Formula & Space group & Case & Method & Remark & Result \\
\hline
bare Mo(110) surface & - & reaction EtOH → OEt* + H* (by O-H scission; EtOH = ethanol), 1.12 nm² cell, gas at 10 Pa & transition-state theory on optB88-vdW//r2SCAN+rVV10 & r2SCAN+rVV10 missed its lab check on sticking probabilities & log10 of the net rate per site in s⁻¹ at 150 °C, ignoring competing reactions 4.6; log10 of the net rate per site in s⁻¹ at 250 °C, ignoring competing reactions 4.5; log10 of the net rate per site in s⁻¹ at 350 °C, ignoring competing reactions 4.5; log10 of the net rate per site in s⁻¹ at 450 °C, ignoring competing reactions 4.5 \\
rock-salt BiLu & Fm-3m & r2SCAN structure & DFT-PBEsol & without dispersion, so weakly bound layers or chains may lie too far apart & v$_{F}$ (Fermi-surface average) 7.39 ×10⁵ m/s \\
CsCl-type ZnRh & - & - & DFT-HSE06 & not checked against measurements & Fermi surface area (both spin channels included) 41.7 Å⁻²; v$_{F}$ (Fermi-surface average) 9.64 ×10⁵ m/s; electronic density of states at the Fermi energy, N(E$_{F}$) 0.370 states/(eV atom) \\
an O vacancy holding one H in amorphous InGaZnO4 & - & mean over 3 sites with 2 In + 1 Ga + 1 Zn around the site & DFT-HSE06 & a learned potential made the glass; not checked against measurements; leaves out levels buried in the valence band; some of its traps are shallow in r2SCAN, and may ionise in a larger cell & ε$_{def}$ − E$_{CBM}$ (occupied Kohn-Sham level), q = -1 -0.62 eV \\
Σ9(552)/(-1-12)[1-10] asymmetric tilt grain boundary of fcc copper & - & - & DFT-PBEsol & not checked against measurements; may depend on the cell's size & ideal work of separation 2.92 J/m2 \\
reaction RuCp2* → Ru(cyclo[CCHCHCHCH])(Cp)* + H* on Ru(0001) precovered with 3.8 NH per nm² & - & 1.59 nm² cell & rev-vdW-DF2 & this method missed its lab check on clean surfaces' barriers; it binds differently on the clean surface & transition-state energy relative to that on the clean surface, both referenced to the gas phase 0.54 eV \\
Ir single atom on defective free-standing 1H-MoS$_{2}$ monolayer with a four-atom vacancy (1 Mo + 3 neighbouring S) cut from the upper side & - & at the transition state for passing through & r2SCAN+rVV10 & the spin state depends on the k-mesh; the top is a crossing of two electronic states & Ir magnetic moment (Hirshfeld) 0.14 Bohr magnetons; net spin moment 1 Bohr magnetons \\
Ga–N scission by 2 HF(aq) in the Ga(OH)$_{2}$(H$_{2}$O)-NHGa(OH)$_{2}$(H$_{2}$O) cluster representing GaN & - & 3 further explicit waters, etchant at 1 mol/L, its parts already together, a path on which the metal first binds the new group & ωB97M-V/SMD//B3LYP-D4 & this method missed its lab check; no saddle was found, so a constrained structure stands in for it; includes the metal's uptake of water; the metal may hold too few waters; forms with a further bridge, which can be much lower, were left out & ΔE‡_elec (separated reactants → TS3, Ga–N bond rupture with H transfer) -68.7 kJ/mol \\
otherwise clean Si(001)-(2×1) with a Ge top layer & - & reaction SiHCl* → SiCl* + H* (decomposition of an adsorbed fragment; the group's H moves to a surface Ge atom that is bonded to its site) bridging neighbouring atoms of two dimers in one row (Ge and Ge), 2.36 nm² cell & rev-vdW-DF2//r2SCAN+rVV10 & not checked against measurements; a state with two lone dangling bonds may have a lower, spin-polarized form; the initial surface has a lower form & net energy change on reaction, ΔE -0.16 eV \\
CH$_{2}$CHCHCH$_{2}$ overlayer on Ir(111) & - & 1.03 nm² cell & rev-vdW-DF2 & - & integral adsorption energy per adsorbate at 1.0 nm⁻² (negative if bound) -2.43 eV; integral adsorption energy per adsorbate at 1.9 nm⁻² (negative if bound) -2.34 eV; integral adsorption energy per adsorbate at 2.9 nm⁻² (negative if bound) -2.29 eV; integral adsorption energy per adsorbate at 3.9 nm⁻² (negative if bound) -1.97 eV \\
β-Ga2O3 & C2/m & Hg on Ga's site, on the Ga site with 6 O neighbours at a mean 2.00 Å, net spin 1 μB at charge 0 and 0 μB at charge -1 & HISS & such values missed their lab check & Franck–Condon shift d$_{FC}$ in charge state 0, from the geometry of charge state -1 1.07 eV; Huang-Rhys parameter for charge state 0, from the relaxed geometry of charge state -1 32; effective vibrational quantum ħΩ at charge 0 along the generalized coordinate Q between charge states 0 and -1 27 meV; Franck–Condon shift d$_{FC}$ in charge state -1, from the geometry of charge state 0 1.21 eV; Huang-Rhys parameter for charge state -1, from the relaxed geometry of charge state 0 39; effective vibrational quantum ħΩ at charge -1 along the generalized coordinate Q between charge states 0 and -1 26 meV \\
dissociation of an isolated BH(NH$_{2}$)$_{2}$ molecule into B(NH$_{2}$)$_{2}$ and H⁻ upon capture of a free electron & - & - & ωB97M-V//ωB97X-D3(BJ) & not checked against measurements & 0 K thermochemical threshold energy 3.85 eV \\
C$_{2}$H$_{4}$(a) → CH$_{2}$CH(a) + H(a) on the Rh(111) surface with a preadsorbed carbon density of 4.0 atoms/nm² & - & 1.01 nm² cell & harmonic transition-state theory on rev-vdW-DF2 & this method missed its lab check on clean surfaces' barriers & decadic logarithm of the forward rate coefficient in s⁻¹ at 200 °C 7.7; decadic logarithm of the forward rate coefficient in s⁻¹ at 300 °C 8.5; decadic logarithm of the forward rate coefficient in s⁻¹ at 400 °C 9.1; log10(k$_{rev}$/s⁻¹) at 300 °C, per site at unit coverages 9.4 \\
gallium zinc oxide (amorphous, 2 Ga per 1 Zn) & - & O atom (neighbours Ga at 1.87 Å (which has 3 O), Ga at 1.95 Å (5 O), Zn at 2.10 Å (4 O), Ga at 2.20 Å (5 O); 2.94 Å from the defect) at an O vacancy (charge +1; the missing O was bonded to 2 Ga and 2 Zn; nearest metals Ga at 1.8 Å, Ga at 2.0 Å, Zn at 2.5 Å, Zn at 2.5 Å and Zn at 2.8 Å) & HSE06 on r2SCAN geometries & a learned potential made the glass; this form is never the stable one in HSE06 & atomic s spin population ρ$_{s}$ in the PAW sphere 0.006 electrons; on-site p spin magnetisation within the PAW radius 0.049 electrons \\
amorphous In-Ga-Zn oxide (In:Ga:Zn = 10:1:1) & - & metal atom (of those within 4 Å) whose 1s level changes most at an O vacancy (charge +2) & r2SCAN ΔSCF & not checked against measurements; a learned potential made the glass; some sites aren't minima in HSE06; some sites include a lasting rearrangement of the glass & intersite spread in the chemical shift of the In 3d photoelectron binding energy (1σ, restricted to the 16 sites where that atom is In) 0.25 eV \\
a-SiO$_{2}$ with OH coverage of 4.1 nm⁻² & - & surface O atom (bonded to Si, and to Si of the adsorbate; 0.4 Å below the adsorbate-free surface's top heavy atom) beside the adsorbed product of the step O-H* + Si2H6 → O-SiH3* + SiH4, coverage 0.69 per nm² & r2SCAN on r2SCAN+rVV10 geometries & one small patch, and a learned potential made the glass; the surface is metastable, as it has a lower form; the product may have lower forms & ground-state QTAIM charge of O -1.63 e; final-state partial charge on O from Bader analysis, including the charge of the core hole -0.90 e \\
the aqueous cleavage of the Si-O bond of Si(OSiH3)2F-OSiH3 (a cluster model of SiO2) by F⁻ with NH4⁺ & - & 3 further explicit waters, etchant at 1 mol/L, its parts already together, associative path & ωB97M-V/SMD//B3LYP-D4 & this method missed its lab check & electronic energy of INT3 (adduct) relative to the separated reactants -34.8 kJ/mol; ΔE$_{elec}$ of adduct IM4 relative to the isolated reactants -34.2 kJ/mol; electronic energy of the fourth saddle point (Si–O dissociation step) relative to the separated-reactant asymptote -28.0 kJ/mol; ΔE$_{elec}$ of the product complex vs. separated reactants -60.4 kJ/mol \\
Ga interstitial in a-AlN & - & charge +1, Fermi level at mid-gap, mean over cells' lowest sites & DFT-r2SCAN & not checked against measurements; a learned potential made the glass & solution energy referenced to bulk Ga 1.21 eV; E$_{sol}$ (ref. free Ga atom) -1.63 eV \\
the 180° domain wall on (010) in polar orthorhombic (Pca21) HfO2 & - & with the tetragonal pattern kept and the polar layers in register, strained across the polar axis by 0% along a and -3% along b & DFT-PBEsol & not checked against measurements & domain-wall energy 482.8 mJ/m²; coherent domain-wall motion barrier per step, with O kept in its cation tetrahedron 89.2 mJ/m²; change of P across the DW, with O remaining inside its cation tetrahedron 119.1 μC cm⁻² \\
5-layer stack of WSe2 in AbA CaC BcB CaC AcA stacking & - & sites lettered from the bottom, anions in capitals & optB86b-vdW & not checked against measurements & lattice constant a (taken from the isolated layer and kept fixed) 3.297 Å; interlayer binding energy per unit area per interface 24.98 meV/Å²; electrostatic potential jump from the vacuum below to the vacuum above 50.8 mV; vertical electric polarisation P_2D (upwards taken as positive) 0.450 pC/m \\
anatase-phase TiO$_{2}$ with 1 Be substituted for Ti and 1 O atom removed in a cell of 16 formula units & - & lowest arrangement found, stress-free & DFT-PBEsol & the same calculation in r2SCAN+rVV10 missed its lab check; the rutile cell is partly reconstructed; the rutile cell can't hold a distortion that may lower it; these methods wrongly put other TiO2 phases below rutile & ΔE$_{tot}$ w.r.t. the rutile-type phase -21.3 meV per formula unit \\
the gas-phase ion-pair formation e⁻ + MoCl(CO)2 → MoCl(CO)⁻ + CO⁺ + e⁻ & - & - & r2SCAN-D4//ωB97X-D3(BJ) & not checked against measurements; a ground state's spin is unsure & 0 K thermochemical threshold energy 13.88 eV \\
surface dissociation step NH$_{2}$N* + * → NHN* + H* on N/Ti-terminated TiN(100) & - & - & harmonic transition-state theory on r2SCAN+rVV10//rev-vdW-DF2 & the same calculation in rev-vdW-DF2 missed its lab check on barriers & decadic logarithm of the forward rate coefficient in s⁻¹ at 200 °C 3.0; decadic logarithm of the forward rate coefficient in s⁻¹ at 300 °C 4.7; decadic logarithm of the forward rate coefficient in s⁻¹ at 400 °C 5.9; log10(k$_{rev}$/s⁻¹) at 300 °C, per site at unit coverages 5.1 \\
H-covered 2×2 GaN(0001) with adsorbed N adatoms & - & neutral S atom on N's site, 1.05 nm² cell & r2SCAN+rVV10 & includes a rearrangement of the surface; the polar slab has an unscreened field & mean length of the S atom's bonds to the host (in an adatom's place) 2.49 Å; mean S–host bond length with S one atomic layer below the topmost layer 2.37 Å \\